{"compound": "zirconium monosulfide", "space_group": "P4/nmm, no. 129", "system": "neutral vacancy on the Zr sublattice, μ_Zr at the Zr-rich limit", "method": "r²SCAN", "energy of formation [eV]": 0.59}
{"compound": "chromium(IV) oxide", "space_group": "Pnma, no. 62", "system": "neutral vacancy on the Cr sublattice, μ_Cr at the Cr-rich limit", "method": "r2SCAN+U", "energy of formation [eV]": 8.27}
{"compound": "InCo2Y", "space_group": "Pmma, no. 51", "system": "neutral vacancy on the Y sublattice, μ_Y at the Y-rich limit", "method": "r²SCAN", "energy of formation [eV]": 2.55}
{"compound": "Sr11In3Al4", "space_group": "Fm-3m", "system": "neutral Al vacancy, Al-rich", "method": "r²SCAN", "energy of formation [eV]": 1.33}